We ran r2SCANh on Ca2AlTaO6 in P21/c (remark: of the electrons alone, at long wavelengths) and found that its index of refraction (n) is 1.96 and its Δn is 0.0129.
We ran r2SCAN meta-GGA on Ca4PrO(BO3)3 in Cm (on the r2SCAN+D4 structure) (remark: of the electrons alone, at long wavelengths) and found that its index of refraction (n) is 1.75 and its Δn is 0.0324.